First-principles data

r2SCAN run on Ti2N (#136), iodine trapped by the nitrogen vacancy (remark: not checked against measurements; the lowest interstitial has a host atom off its site, which may take a high barrier to reach; in the undisturbed crystal it would dissolve less, bind to vacancies more strongly and perhaps move faster; the small cell strains the interstitial, raising its energy) finished: log₁₀ c_v for 50% I trapping at 100 °C (c_v in vacancies per host atom) = -16.7, log₁₀ c_v for 50% I trapping at 400 °C (c_v in vacancies per host atom) = -9.5, log₁₀ c_v for 50% I trapping at 800 °C (c_v in vacancies per host atom) = -6.1